DFT-r2SCAN gives IrMn₃H [P-4m2, #115] a calculated E_gap of 0.00 eV. DFT-r2SCAN gives WKO₃ [Pm-3m, #221] a calculated E_gap of 0.00 eV. DFT-HSE06 gives CaPbB₂O₆ [R-3, #148] a calculated E_gap of 3.63 eV. r2SCAN+rVV10 predicts that SbSiSe4 [P-1] has a calculated E_gap of 1.12 eV. r2SCAN+U gives FeO [P21/c] a calculated E_gap of 0.93 eV. DFT-HSE06 gives Mn₂GeWO₆ [P2₁/c, #14] a calculated E_gap of 1.59 eV. DFT-r2SCAN predicts that Hf₅C₄O [C2/m, #12] has a calculated E_gap of 0.00 eV. HSEsol predicts that CuLiTe [F-43m, #216] has a calculated E_gap of 1.93 eV. DFT-r2SCAN predicts that GaGe2As [R3m] has a calculated E_gap of 0.60 eV. DFT-r2SCAN predicts that In₃CuSi₂ [Pmc2₁, #26] (without spin polarization) has a calculated E_gap of 0.00 eV. r2SCAN+U+rVV10 gives NiSb₃O₆ [P2/c, #13] a calculated E_gap of 0.46 eV. DFT-r2SCAN predicts that PtNi₄Co [Cmmm, #65] has a calculated E_gap of 0.00 eV. r2SCAN+rVV10 gives Nb₇MnS₄ [P4mm, #99] a calculated E_gap of 0.00 eV. DFT-r2SCAN gives BaNi2Cu2Au2ZnSn2 [Imm2] a calculated E_gap of 0.00 eV. DFT-HSE06 gives Fe₂Mn₂Ni₂Zn₂Sm₄Ba₄O₂₁ [P-4m2, #115] (remark: 4f levels left out) a calculated E_gap of 1.85 eV. DFT-r2SCAN gives Co₂Fe [I4/mmm, #139] a calculated E_gap of 0.00 eV. DFT-r2SCAN gives Co4Ni3Pd [P4/mmm] a calculated E_gap of 0.00 eV. r2SCAN+rVV10 gives Zn3O2S [P3] a calculated E_gap of 1.01 eV. r2SCAN+U gives Lu4FeSbO10 [Pm] a calculated E_gap of 1.74 eV. DFT-r2SCAN predicts that PbLa₅Si₂O [P4/ncc, #130] has a calculated E_gap of 0.00 eV. DD-r2SCANH with spin-orbit coupling gives thallium gallium diselenide [C2/c, #15] a calculated E_gap of 2.03 eV. Measurements on TlGaSe2 (monoclinic, C2/c) find a band gap of 1.95 eV (indirect). DFT-HSE06 predicts that MnYbSiO₅ [P-1, #2] has a calculated E_gap of 2.29 eV. DFT-r2SCAN gives Zr₆Si [Fmmm, #69] a calculated E_gap of 0.00 eV. r2SCAN+U predicts that Mn₃CuF₈ [P1, #1] has a calculated E_gap of 1.09 eV.